First-principles data

Mg4La2Zn3Hg [Amm2]; GGA-PBEsol; mean interatomic distance between mercury and its 5 nearest neighbouring atoms 2.784 Å